Simulation summary

La3Rh4Ga4 intermetallic (I-43m) / r²SCAN / V_zz at the Ga nucleus: -9.25 ×10²¹ V/m² / asymmetry parameter of the electric field gradient at Ga: 0.00 / magnitude of C_Q(Ga): 38.2 MHz / highest NQR transition frequency for Ga: 19.1 MHz
SrAg3Ge (I4mm) / r²SCAN / unscreened plasma energy of the conduction electrons: 4.00 eV / minimum unscreened ħω_p over polarizations: 3.76 eV / energy of the lowest plasmon mode: 8.72 eV / total solar absorptance of an opaque surface: 44 % / luminous transmittance of a 10 nm thick film: 21 % / energy width ΔE of the hyperbolic window: 0.00 eV
MgZrRuIr intermetallic (F-43m) / r²SCAN / elastic constant C11: 284 GPa / elastic constant C12: 125 GPa / elastic constant C44: 81.6 GPa
Cl6GaSb (P21/c) / r2SCAN+rVV10 / Ga–Cl nearest-neighbor distance: 2.15 Å / Sb–Cl nearest-neighbor distance: 2.33 Å
PtPS4 (P-1) / r2SCAN+rVV10 / per-atom electron population of the occupied Pt(5d) states: 8.5 / centroid of the occupied Pt 5d PDOS (E_F = 0): -2.69 eV / per-atom electron population of the occupied P(3p) states: 2.8 / per-atom electron population of the occupied S(3p) states: 4.4 / centroid of the occupied S 3p PDOS (E_F = 0): -3.11 eV
Pd5Bi intermetallic (Cmme) / r²SCAN / nearest-neighbour Pd–Pd distance: 2.79 Å / Pd–Bi nearest-neighbor distance: 2.82 Å
C26H42Si2 (P-1) / r2SCAN+rVV10 / volume per atom: 9.0 A^3/atom
V4GaSn intermetallic (P4/mmm) / r²SCAN / density of states at the Fermi level with spin-orbit coupling: 0.81 per eV per atom